According to r2SCAN meta-GGA, a neutral Zr vacancy in Zr2SnSiTe2 [P-4m2] (24-atom cell, from the pure elements) has a formation energy of 3.1 eV.
At the DFT (PBEsol) level, the neutral point defect V_Zn (7-fold site) in Ca3 Rh1 Zn3 [P-1, no. 2] (28-atom supercell, elemental reference states) shows a formation energy of 0.6 eV.
At the r²SCAN+SOC level, the neutral point defect Zn_Si in Ba1 Ge1 Si1 Zn2 [I4mm, no. 107] (25-atom supercell, elemental reference states) shows a formation energy of 0.2 eV.
At the r²SCAN+D3(BJ) level, the neutral point defect Vac_Si (next to 4 Si, 1 Ti and 3 V) in Si4 Ti1 V1 [C2/m, no. 12] (36-atom supercell, elemental reference states) shows a formation energy of 0.2 eV.
According to r2SCAN meta-GGA, the neutral point defect V_Al (site 3 of 3) in Al3 In1 N7 Sc3 [Cm, no. 8] (42-atom supercell, elemental reference states) has a formation energy of 8.0 eV.
At the HSE06 hybrid DFT level, the neutral point defect V_C (site 3 of 3) in C5 Ge1 Si4 [C2, no. 5] (40-atom supercell, elemental reference states) (remark: doubtful: it includes the strain energy of another functional's geometry) shows a formation energy of 3.6 eV.
According to r2SCAN meta-GGA, the neutral point defect V_Mg (8-fold site) in La4 Mg3 Zn1 [P4/mmm, no. 123] (32-atom supercell, elemental reference states) has a formation energy of 1.3 eV.
According to r2SCAN meta-GGA, the neutral point defect V_Ti (11-fold site) in Al1 As2 Ti6 [P31m, no. 157] (27-atom supercell, elemental reference states) (remark: doubtful: a label or description may not fit the structure that was computed) has a formation energy of 1.1 eV.
According to HSE06 hybrid DFT, the neutral point defect V_Ni (6-fold site) in B1 Ce1 Ni4 [P6/mmm, no. 191] (36-atom supercell, elemental reference states) (remark: doubtful: it includes the strain energy of another functional's geometry) has a formation energy of 1.3 eV.
According to HSE06 hybrid DFT, the neutral point defect V_Ge (next to 2 Ge, 1 Mo and 5 Pt) in Ge2 Mo1 Pt2 Si1 [Pmc2_1, no. 26] (24-atom supercell, elemental reference states) (remark: doubtful: it includes the strain energy of another functional's geometry) has a formation energy of 2.5 eV.
According to PET-MAD-S 1.6 (machine-learned potential), a neutral C interstitial in Ba2Au3Zn4Sn [P-4m2] (30-atom cell, from the pure elements) has a formation energy of 2.8 eV.
According to PET-MAD-S 1.6 (machine-learned potential), the neutral point defect Cu_Mg (site 2 of 2) in Cu1 Mg2 [Fddd, no. 70] (36-atom host supercell, Cu-rich regime) has a formation energy of 0.3 eV.